{"formula": "third intermediate in the aqueous cleavage of the Ge-O bond of GeF3-OSiH3 (a cluster model of SiGe's oxide) by F⁻", "case": "3 further explicit waters, etchant at 1 mol/L, associative path; at this point: adduct", "xc": "B3LYP-D4/C-PCM", "internuclear distance of the scissile Ge–O bond to the leaving group [Å]": 2.032}
{"formula": "the second transition state in the aqueous cleavage of the Ge-O bond of GeF3-OGe(OH)3 (a cluster model of GeO2) by H2O2 (keeping its O-O bond)", "case": "3 further explicit waters, etchant at 1 mol/L, associative path; at this point: H transfer", "xc": "B3LYP-D4/C-PCM", "internuclear distance of the scissile Ge–O bond to the leaving group [Å]": 1.764, "magnitude of the imaginary wavenumber [1/cm]": 332}